According to PBEsol, Zn at the Σ13 (431)[-111] symmetric tilt grain boundary in bcc Mo (1 solute atom per 1.01 nm²) (remark: only its sign in r2SCAN was checked against measurements) has a free-surface minus interface segregation energy per solute atom (Rice-Wang, negative = embrittling), with the most stable site on either fracture surface of -1.00 eV.
According to r2SCAN, Pd at the Σ13 (320) symmetric tilt grain boundary about [001] in fcc Cu (1 solute atom per 0.69 nm²) (remark: only its sign was checked against measurements) has a free-surface minus interface segregation energy per solute atom (Rice-Wang, negative = embrittling), with the most stable site on either fracture surface of 0.25 eV and a ΔW_sep per unit area with the solute on its preferred fracture surface, at the most stable site of 0.06 J/m^2.